Computed values

At the r2SCAN level, CaMnF4 [I4/mcm, No. 140] (biaxially strained by -2.4% in the (001) plane) shows a calculated electronic band gap of 3.37 eV.
According to PET-OMAD-S (machine-learned potential), Nb3AsP2 [C2, No. 5] has a V/N of 16.1 A^3/atom.
At the PBE level, WP [P63mc] shows a density of electronic states g(E) within roughly 0.2 eV on either side of the Fermi level of 0.628 states/eV per atom and an average electron speed at the Fermi level of 4.505 10⁵ m/s.
At the MACE-MPA-0+D3(BJ) (machine-learned potential) level, Cs2HfCl6 [Fm-3m] shows a V/N of 31.7 A^3/atom.
At the AM05 level, ordered Cs0.5Rb0.5Cl4 [Pc, No. 7] shows a calculated electronic band gap of 2.49 eV.
According to SevenNet-0 (machine-learned potential), TiSiO4 [Fmmm] has a V/N of 21.6 A^3/atom.
According to HSE06, monoclinic Cr3Te4 (ferromagnetic) has a magnetic moment per atom of 1.43 μB/atom. Measurements on Cr3Te4 (monoclinic, C2/m) find a saturation moment per atom of 0.986 μB.
At the PBEsol level, Ba2SrSn3O9 [P4/mmm, No. 123] shows a formation energy from the elements of -2.33 eV per atom.